DFT results

## Ca3Cu3Ga6Sn2Si [C2]
PET-OMAD-S (machine-learned potential) results
formation energy: -0.35 eV atom⁻¹

## LiTiNO [Pmmn]
HSE06 results
computed largest spacing between adjacent energy levels near the Fermi level: 2.252 eV
computed gap between the highest occupied and lowest unoccupied levels: 2.252 eV

## Lu4As2SbBi [P2/m]
PET-OMat-S (machine-learned potential) results
volume per atom: 26.1 Å³/atom

## La3NbO7 [Cmcm]
PBE0 results
computed largest spacing between adjacent energy levels near the Fermi level: 5.227 eV
computed gap between the highest occupied and lowest unoccupied levels: 5.227 eV
experimental value: La3NbO7 (phase not stated): band gap 3.9 eV (powder)